calcium stannate (#221), on the lattice of CaTiO3 by PBEsol → lowest optical phonon frequency at Γ (imaginary shown as negative) -106.9 cm^-1
Ca2FeNbO6 (#25) by PET-OMat-S (machine-learned potential) → lowest optical phonon frequency at Γ (imaginary shown as negative) 61.82 cm^-1
beta-tin silicon (#141), +2.4% uniaxial strain along [110], other dimensions held by PET-OMAD-S (machine-learned potential) → lowest optical phonon frequency at Γ (imaginary shown as negative) 135.3 cm^-1
HgZnSe2 (#156), -2% uniaxial strain along [0001] by PBEsol → lowest optical phonon frequency at Γ (imaginary shown as negative) 23.98 cm^-1